* LiYH4 (space group P2_1/m): HSE06 hybrid DFT calculated least direct gap 1.72 eV, calculated band gap with spin-orbit coupling 0.95 eV